Simulation summary

When the (010) ordered Sb₂Te₂.₅Se₀.₅ surface [Cm] (film thickness 4.2 Å) is calculated with LDA, the calculated lowest direct bandgap is 1.216 eV.